First-principles data

We ran PBEsol on BiFe$_2$LaO$_6$ (R32, #155) ((0001) biaxial strain, ε$_∥$ = -2.4%, ε$_⊥$ = 0) (remark: doubtful) and found that its energy relative to the unstrained structure is 16.56 meV/atom.
When CSnZr$_2$ MAX phase ((0001) biaxial strain, ε = -1.5%) is calculated with PBEsol, the D(E) averaged from about 0.2 eV below to about 0.2 eV above E$_F$ is 0.393 states/eV per atom, the energy relative to the unstrained structure is 5.710 meV/atom and the direction-averaged in-plane stress σ$_{ip}$ (positive for tension) is -3.603 GPa.
When AlGa$_2$N$_3$ (P3m1, #156) ((0001) biaxial strain, ε = -1.5%) is calculated with PBEsol, the average volume per atom is 10.8 Å³/atom.
We ran PET-OMAD-S (machine-learned potential) on Ga3SbBi2 (P3m1) and found that its C$_{44}$ is 17.07 GPa.